At the transition-state theory with Eckart tunneling on PW6B95-D3(BJ)//ωB97X-D3(BJ) level, the vapor-phase conversion of In(CH$_{3}$)$_{3}$ and CF$_{3}$ into In(CH$_{2}$)(CH$_{3}$)$_{2}$ and CHF$_{3}$ by an abstraction mechanism shows a log10 rate constant (cm3 molecule-1 s-1, 100 °C, high-P limit) of -18.0, a log10 rate constant (cm3 molecule-1 s-1, 200 °C, high-P limit) of -17.4, a log10 rate constant (cm3 molecule-1 s-1, 300 °C, high-P limit) of -17.0 and a log10 rate constant (cm3 molecule-1 s-1, 400 °C, high-P limit) of -16.6.
According to HSE06 ΔSCF on r²SCAN+rVV10 geometries, an O atom (bonded to C, and to Hf of the surface) of intact adsorbed CO on bare monoclinic HfO2(001) (coverage 0.95 per nm²) (remark: not checked against measurements; the surface is metastable, as it has a lower form; a bond of the surface opens) has an O 1s binding energy minus that of O bonded to C in gaseous CO of -4.61 eV.
At the r²SCAN+rVV10 level, a shorted capacitor of polar (Pca21) Hf0.5Zr0.5O2 (001) between RuAl(110) electrodes (8 cation planes thick, ordered alloy, CsCl-type RuAl strained to fit the film, abrupt single-domain model, polarization counted from cubic fluorite, with 1/2 F added for each outermost cation at its top interface, polarized toward the top interface, planes counted from the interface that the polarization points away from) (remark: not checked against measurements) shows a DOS at the Fermi level in cation layer 1 of 0.059 per eV per cation, a DOS at the Fermi level in cation layer 2 of 0.0031 per eV per cation, a DOS at the Fermi level in cation layer 3 of 0.00022 per eV per cation, a DOS at the Fermi level in cation layer 4 of 1.5e-05 per eV per cation, a DOS at the Fermi level in cation layer 5 of 2.1e-05 per eV per cation and a DOS at the Fermi level in cation layer 6 of 0.00029 per eV per cation.
At the LAK ΔSCF on r²SCAN geometries level, an O atom (neighbours In at 2.05 Å (which has 5 O), In at 2.15 Å (6 O), In at 2.22 Å (6 O); 2.71 Å from the defect) at interstitial H (charge -1; as H on metal; nearest metals In at 1.8 Å, Zn at 2.2 Å, In at 2.8 Å, In at 3.2 Å and In at 3.2 Å) in amorphous In-Ga-Zn oxide (In:Ga:Zn = 10:1:1) (remark: not checked against measurements; a learned potential made the glass; usually not the lowest form at this charge; includes a lasting rearrangement of the glass; without the cell's charged background, about 0.2 eV higher per unit of positive charge) shows a XPS chemical shift ΔE$_{b}$ of the O 1s level relative to its mean in the defect-free film of -0.66 eV.
At the r²SCAN+rVV10//rev-vdW-DF2 level, the reaction Si3H8* → SiH3SiH2* + SiH3* on Ni/Si-terminated NiSi(111) precovered with 1.9 (EtCp) per nm² (supercell area of 1.54 nm²) (remark: the same calculation in rev-vdW-DF2 missed its lab check on clean surfaces' barriers; the barrier may be too high, as the path starts above the reactants' lowest state; the saddle has no imaginary mode on a rigid slab; an earlier saddle may be higher) shows an E$_{a}$ from the adsorbed reactant of 0.78 eV, a reverse activation barrier from the separately adsorbed products of 2.20 eV and an apparent activation barrier, referenced to the gas-phase reactant of -0.01 eV.
According to r²SCAN+rVV10, an unsupported 6-cation-layer (100) slab cleaved from ferroelectric o-Hf$_{0.5}$Zr$_{0.5}$O$_{2}$ (Pca21) (polar axis c, alternating Hf and Zr cation planes, 1×2 surface supercell, unpassivated, 2 Ga_Hf + 1 V_O per 51 Å² cell, dopants in the middle layers) (remark: not checked against measurements; the doped film is only metastable) has a mean Δ bond vector, doped vs undoped, cation layer 1 from the face with the higher undoped vacuum level of 0.28 Å, a mean Δ bond vector, doped vs undoped, cation layer 2 from the face with the higher undoped vacuum level of 0.52 Å, a mean Δ bond vector, doped vs undoped, cation layer 3 from the face with the higher undoped vacuum level of 0.61 Å, a mean Δ bond vector, doped vs undoped, cation layer 4 from the face with the higher undoped vacuum level of 0.41 Å, a mean Δ bond vector, doped vs undoped, cation layer 5 from the face with the higher undoped vacuum level of 0.12 Å and a mean Δ bond vector, doped vs undoped, cation layer 6 from the face with the higher undoped vacuum level of 0.08 Å.
According to r2SCAN, a Zn atom (bonded to 4 O; 3.89 Å from the defect) at an O vacancy holding one H (charge -1; as H on metal; the missing O was bonded to 3 In and 1 Zn; nearest metals In at 1.6 Å, In at 2.0 Å, Zn at 2.1 Å, In at 2.7 Å and In at 3.4 Å) in amorphous indium gallium zinc oxide with an atomic ratio of In:Ga:Zn = 5:1:3 (remark: not checked against measurements; a learned potential made the glass; it may ionize in a larger cell; metals trap two of the electrons, and in HSE06 such forms are almost never as stable as charge +1; without the cell's charged background, about 0.2 eV higher per unit of positive charge; with the core hole its sign may differ) has an initial-state contribution to the Zn 1s binding energy shift from the average over Zn atoms in the defect-free film of 0.09 eV and a Zn 1s binding energy shift without final-state effects, relative to the same atom in the absence of the defect of -0.12 eV.
According to HSE06 + one-dimensional multiphonon theory, S on O's site next to interstitial Li in alpha-quartz SiO2 (space group P3221) (net spin 1 μB at charge 0 and 0 μB at charge -1) (remark: one charge is never the lowest (negative U); the carrier changes its orbital on the way; depends on where the coupling is taken; such values missed their lab check badly, and real capture can be far faster) has an electron capture cross-section σ$_{n}$ at 300 K via direct multiphonon emission, defect charge q = 0 before capture of 2.4e-15 cm², an electron capture cross-section σ$_{n}$ at 150 K via direct multiphonon emission, defect charge q = 0 before capture of 1.5e-15 cm², an electron capture cross-section σ$_{n}$ at 450 K via direct multiphonon emission, defect charge q = 0 before capture of 3.2e-15 cm², an electron capture coefficient C$_{n}$ at 300 K by direct multiphonon capture, initial charge state 0 of 4e-08 cm³/s and an E$_{a}$ of the electron capture cross section around 300 K, defect initially in charge state 0 of 0.02 eV.
According to PBEsol on HSE06 geometries, a Si dangling bond (backed by three Si, a centre of the Pb family) (charge 0; spin moment 1 μB; 1.0 Å into the Si0.75Ge0.25 from the interface; nearest its centre are Si at 0.0 Å, Si at 2.3 Å and Si at 2.3 Å) in a stack of SiO2 on Si0.75Ge0.25(110) strained to Si (remark: atoms' shifts narrowly missed their lab check; one small model of the interface) has a defect-induced initial-state O 1s binding-energy shift averaged over 2 atoms 4.0 Å from the defect center of -0.01 eV and a defect-induced initial-state O 1s binding-energy shift averaged over 2 atoms 4.2 Å from the defect center of -0.01 eV.
At the harmonic transition-state theory on optB88-vdW//rev-vdW-DF2 level, the reaction Al(C2H5)* → Al* + C2H5* on Al-terminated D023-ZrAl3(110) (remark: the same calculation in rev-vdW-DF2 missed its lab check on barriers) shows a 200 °C forward rate constant, log10(k/s⁻¹) of 4.4, a 300 °C forward rate constant, log10(k/s⁻¹) of 5.8, a 400 °C forward rate constant, log10(k/s⁻¹) of 6.8 and a log10 of the reverse rate constant in s⁻¹ at 300 °C, per site at unit coverages of 6.4.
According to r²SCAN with a full core hole, an O atom (neighbours Ga at 1.91 Å (which has 5 O), Zn at 1.97 Å (4 O), Ga at 1.98 Å (4 O), In at 2.23 Å (6 O); 2.34 Å from the defect) at an O vacancy (charge 0; the missing O was bonded to 1 In, 2 Ga and 1 Zn; nearest metals In at 1.6 Å, Ga at 1.6 Å, Ga at 2.7 Å, Zn at 3.1 Å and Ga at 3.2 Å) in amorphous indium gallium zinc oxide with an atomic ratio of In:Ga:Zn = 3:2:1 (1 eV broadening, energies calibrated against the measured ZnO peak) (remark: not checked against measurements; a learned potential made the glass; the structure isn't a minimum in HSE06) has a cross section at the 1st of 3 maxima in the O K-edge NEXAFS spectrum of 1.22 Mb, an O K-edge XAS peak cross-section (peak 2 of 3) of 0.75 Mb and an O K-edge XANES peak cross-section (peak 3 of 3) of 0.84 Mb.
According to r²SCAN+rVV10, Y/F co-substituted tetragonal Hf$_{0.5}$Zr$_{0.5}$O$_{2}$ of space group P42/nmc, with Y on 3.12% of cation sites and F on 1.56% of anion sites (0 GPa, Zr$_{16}$Hf$_{15}$YO$_{63}$F quasirandom supercell, single configuration) (remark: this method missed its lab check; functionals disagree widely) has a one third of the trace of the static dielectric tensor at fixed strain of 62.9, a lowest principal static dielectric constant at constant strain of 18.0, an intermediate principal static dielectric constant (strain-clamped) of 82.4 and a largest principal static relative permittivity ε^S of 88.5.
According to r2SCAN, the F-43m phase of InAs with Sn-for-As substitution at 6.25% of the As positions (doping level 1.1×10²¹ cm⁻³) (periodic impurities in the neutral charge state, lattice vectors from r2SCAN+rVV10 before doping) (remark: the same calculation in HSE06 missed its lab check) has a change in conductivity effective mass on including SOC (pristine host, rigid-band model, same hole density) of 20 %.
According to RPBE ΔSCF on r²SCAN+rVV10 geometries, a Si atom (in Cl5Si2; bonded to 3 Cl and Si) of reacted Si2Cl6 (split into Cl5Si2 (on Cu) and Cl (on Cu)) on bare Cu(100) surface (surface concentration Γ = 0.99 nm⁻²) (remark: not checked against measurements; other products may be lower) has a Si 2p3/2 binding energy shift with respect to Si bound to 3 Cl and another Si in gaseous Si$_{2}$Cl$_{6}$ (adsorbate-free surface's work function added) of -2.48 eV.
At the r2SCAN level, B diffusion along the fcc Ir Σ3[1$\bar{1}$0](112) STGB (remark: this method missed its lab check) shows a relative energy of substitutional B, referenced to the most stable B state there of 0.97 eV and a ΔE(B_i) relative to the most stable B state there of 0.00 eV.
At the transition-state theory on rev-vdW-DF2 on r²SCAN+rVV10 geometries level, one Ne atom in GeSe$_{2}$ with an amorphous structure (remark: not checked against measurements; a learned potential made the glass; uncertain by an order of magnitude or more; a real film may be far more permeable; in some cells the top is approximate, as no saddle converged) shows a log10 P (P in mol m⁻¹ s⁻¹ Pa⁻¹, dilute gas, 25 °C, median of 5 cells) of -20.6, a log10 P (P in mol m⁻¹ s⁻¹ Pa⁻¹, dilute gas, 200 °C, median of 5 cells) of -18.0 and a log10 P (P in mol m⁻¹ s⁻¹ Pa⁻¹, dilute gas, 400 °C, median of 5 cells) of -16.6.
According to PBEsol on HSE06 geometries, Al on Si's site next to P on Si's site in Si2N2O (space group Cmc21) (charge -1, spin 1/2, about C1 symmetry, nucleus: N with 1 P at 1.71 Å and 2 Si at 1.73 to 1.74 Å, 1.71 Å from the atom with the most spin) (remark: this charge is never the stable one) has an isotropic ¹⁴N hfcc of 17.0 MHz, a nitrogen-14 anisotropic hyperfine parameter (A∥ − a)/2 of 1.40 MHz, a ¹⁴N nuclear quadrupole coupling constant of -2.89 MHz and an atomic spin population (Voronoi partitioning) of 0.034 electrons.
According to r2SCAN, an O atom (bonded to 1 In and 3 Zn; 2.71 Å from the defect) at interstitial H (charge +1; as a hydroxyl; nearest metals Zn at 2.5 Å, In at 2.6 Å, Zn at 2.6 Å, Zn at 2.6 Å and In at 3.0 Å) in amorphous In-Zn-O with In:Zn = 1:2 (remark: such values missed their lab check; a learned potential made the glass; includes a lasting rearrangement of the glass) has a NQCC C_Q for ¹⁷O of 3.19 MHz and a quadrupole asymmetry parameter η of 0.69.
According to harmonic transition-state theory on r²SCAN+rVV10//rev-vdW-DF2, the reaction AlH3(N(CH3)3)* → AlH3* + N(CH3)3* on Al/Ir-terminated IrAl(110) precovered with 2.9 CH2CHCH2 per nm² (supercell area of 1.02 nm²) (remark: the same calculation in rev-vdW-DF2 missed its lab check on clean surfaces' barriers; a bond is so stretched that an adsorbate may be little more than its pieces; the barrier may be far too high, as the path may not begin at the reactant's lowest pose; only an estimate, as no saddle converged; may be too fast, as any rise to the separated fragments isn't counted) has a 200 °C forward rate constant, log10(k/s⁻¹) of 4.6, a 300 °C forward rate constant, log10(k/s⁻¹) of 6.2 and a 400 °C forward rate constant, log10(k/s⁻¹) of 7.3.
At the TASK level, O_i near the a-Al$_{2}$O$_{3}$/1L-MoS$_{2}$ interface (0.4 Å into the monolayer MoS2 from interface 1, bonded to 1 S at charge 0, bonded to 2 Al + 1 H at charge -2) (remark: one site in one model; one charge is only metastable; includes a wider rearrangement of the stack; the defect moves or rebonds away from this site; not converged with the cell's size; its depth differs with its charge; the same calculation in HSE06 missed its lab check) shows an ε(0/-1) − E$_{VBM}$ (monolayer MoS$_{2}$) of 3.10 eV and an ε(0/-2) − E$_{VBM}$ (monolayer MoS$_{2}$) of 2.25 eV.
At the r²SCAN ΔSCF on r²SCAN+rVV10 geometries level, a C atom (in a molecule with no bond to the surface; bonded to 2 H, C and Ru; one of 2 alike) of intact adsorbed (2,4-dimethylpentadienyl)(ethylcyclopentadienyl)ruthenium on β-Si$_{3}$N$_{4}$(0001) surface with 6.0 NH$_{2}$ and 6.0 NH groups per nm² (surface concentration Γ = 0.67 nm⁻²) (remark: its lab check passed, but had no case like this) shows a BE(C 1s) relative to E$_{vac}$ of the surface prior to adsorption (single-line experimental calibration) of 288.34 eV.
According to RPBE at r²SCAN's lattice, a tin dopant on a gallium site next to a fluorine dopant on a nitrogen site in GaN (q = +1, point group C1, approximately Cs) has an average distance between the defect F atom and 2 neighboring Ga atoms of 2.045 Å.
According to HSE06 ΔSCF on r²SCAN geometries, a Ga atom (neighbours O at 1.85, 1.85 and 1.86 Å; H at 1.61 Å; nearest metal In at 3.03 Å; 1.61 Å from the defect) at an O vacancy holding one H (charge +1; as H on metal; the missing O was bonded to 2 Ga and 1 Zn; nearest metals Ga at 1.7 Å, Zn at 2.1 Å, Ga at 2.8 Å, Zn at 2.9 Å and In at 3.4 Å) in amorphous In-Ga-Zn oxide (In:Ga:Zn = 2:1:2) (remark: not checked against measurements; a learned potential made the glass; includes a lasting rearrangement of the glass; without the cell's charged background, about 0.2 eV higher per unit of positive charge) has a XPS chemical shift ΔE$_{b}$ of the Ga 2p level relative to its mean in the defect-free film of 0.51 eV.
At the r²SCAN+rVV10 level, the etch step (*Si)(*SiH)SiF2 + F2(g) → (*SiH)SiF3 + *SiF (F2 breaking the Si-Si back bond; once the site has reacted with 1 HF) on H-terminated Si(110) (one H per surface Si atom) (cell area 1.25 nm²) (remark: its k-points omit Γ, so the gap may be too wide) shows a vacuum-aligned HOMO level of the starting slab of -5.50 eV, an E$_{LUMO}$ (slab, before reaction, vs. vacuum) of -3.45 eV, a slab HOMO energy vs. vacuum after reaction, with any gas-phase product removed of -5.86 eV and a lowest unoccupied energy level of the slab relative to vacuum after the reaction step and removal of any gaseous product of -3.78 eV.
At the r2SCAN level, a Ga atom (bonded to 4 O and 1 H; to 4 O without the defect; 1.76 Å from the defect) at an O vacancy holding two H (charge +2; as one H on metal and a hydroxyl; the missing O was bonded to 3 Ga; nearest metals Ga at 1.8 Å, Ga at 1.8 Å, Ga at 2.3 Å, Ga at 2.9 Å and Ga at 3.3 Å) in glassy Ga$_{2}$O$_{3}$ (remark: such values missed their lab check; a learned potential made the glass) shows a ⁷¹Ga QCC (C_Q) of -18.3 MHz and a quadrupole asymmetry parameter η of 0.67.
According to binary-encounter-Bethe (BEB) theory on G0W0 levels//ωB97X-D3(BJ), gaseous MoH (name: molybdenum monohydride) (remark: not checked against measurements) has an electron-impact total ionization cross section (TICS) at 50 eV of 7.68 Å², an electron-impact total ionization cross section (TICS) at 70 eV of 7.63 Å², an electron-impact total ionization cross section (TICS) at 100 eV of 7.14 Å², an electron-impact total ionization cross section (TICS) at 200 eV of 5.45 Å², an electron-impact total ionization cross section (TICS) at 500 eV of 3.13 Å² and an electron-impact total ionization cross section (TICS) at 1000 eV of 1.88 Å².
According to RPBE//r²SCAN+rVV10, the etch step *TaOCl + *Cl → TaOCl2(g) (the Ta is an adatom, and takes Cl from the terrace) on Ta(110) with 3.3×10¹⁴ Cl/cm² on its terrace (1.23 nm² supercell) (remark: not checked against measurements) has a reaction energy to the adsorbed products, before desorption of 0.99 eV and a reaction energy to the adsorbed product in its most stable configuration found of 0.59 eV.
At the HSE06 on r²SCAN+rVV10 geometries level, an unsupported 6-cation-layer (001) slab cleaved from ferroelectric o-ZrO$_{2}$ (Pca21) (polar axis along c, uptake of 1 HCl per face per 27 Å² cell, face polarity as cut) (remark: not checked against measurements; the film left that phase as it relaxed, and what it became depends on the search; sensitive to the arrangement of H; the k-mesh can miss a band edge) shows a depth of the conduction band minimum below the vacuum level of the positive polar face of 3.80 eV.
According to r2SCAN, N on O's site in bixbyite In2O3 (space group Ia-3) (net spin 1 μB at charge +2 and 0 μB at charge +1) (remark: one charge is never the lowest (negative U); the host also self-traps holes; such barriers missed their lab check, and real ones can be far lower) has a classical hole capture barrier at charge +1 from the configuration coordinate diagram of 0.02 eV and a hole capture barrier from Marcus theory (initial charge state +1) of 0.02 eV.
According to rev-vdW-DF2, the reaction CHC(O)CCHCHC* → CCHCHCCO* + CH* on Pt(111) (remark: this method missed its lab check) has an E$_{a}$ from the adsorbed reactant of 0.90 eV.
According to ωB97M-V/SMD//B3LYP-D4, the aqueous oxidation of the Ge-Ge bond of Ge(OGeH3)(GeH3)2-GeH3 (a cluster model of germanium under its native oxide) by H2O2 (concerted oxidation with 3 additional explicit waters, etchant concentration 1 mol L⁻¹) (remark: this method missed its lab check; the change with temperature is unreliable; ωB97M-V's barriers for Ge and SiGe are far above those from measured etch rates) has a Δ‡G at 80 °C (greatest increase from the reactants or any preceding local minimum) of 158.9 kJ/mol and a log10 of the per-bond transition state theory rate in s⁻¹ at 80 °C in 1 M etchant of -10.6.
At the r²SCAN ΔSCF on r²SCAN+rVV10 geometries level, a C atom (bonded to O and 2 C, and to O of the surface) of intact adsorbed hexafluoroacetylacetone (enol) on hydroxylated hexagonal La2O3(0001), with 10.0 OH per nm² (coverage 0.83 per nm²) (remark: not checked against measurements; one of several forms of this termination; the surface is metastable, as it has a lower form; a bond of the surface opens) shows an initial-state part of the C 1s shift (relative to C bonded to O and 2 C in gaseous Hhfac, 1.23, 1.43 and 1.54 Å from its heavy neighbours) of -1.38 eV.